Computed values

r2SCAN meta-GGA gives an O atom (bonded to 1 In, 2 Ga and 1 Zn; 2.75 Å from the defect) at an O vacancy holding one H (charge -1; as H on metal; the missing O was bonded to 1 In, 1 Ga and 1 Zn; nearest metals In at 1.5 Å, Ga at 1.6 Å, Ga at 2.6 Å, Ga at 3.5 Å and Ga at 3.6 Å) in InGaZnO$_{4}$ in the amorphous state (remark: not checked against measurements; a learned potential made the glass; the structure isn't a minimum in HSE06; metals trap two of the electrons, and in HSE06 such forms are almost never as stable as charge +1; without the cell's charged background, about 0.2 eV higher per unit of positive charge; with the core hole its sign may differ) an initial-state O 1s core-level shift (CLS) from the mean O binding energy in the defect-free film of 0.08 eV and an O 1s binding energy shift in the initial-state approximation, relative to the same atom without the defect of -0.15 eV.